DFT results

At the PBEsol level, LaSnO (P4/nmm) shows a theoretical electronic band gap of 0.00 eV.